- zinc blende Si0.5Ge0.5, vacancy-F pair (V_Ge–F_i), an ordered alloy, charge -2, spin 1/2, about Cs symmetry, nucleus: Ge with 3 Si at 2.39 to 2.45 Å, with the most spin, mean of 2 alike: DD-PBE0 on HSE06 geometries (remark: the isotropic part lacks core polarization) ⁷³Ge isotropic HF parameter a -187 MHz, ⁷³Ge dipolar hyperfine constant T (A∥ = a_iso + 2T) -7.96 MHz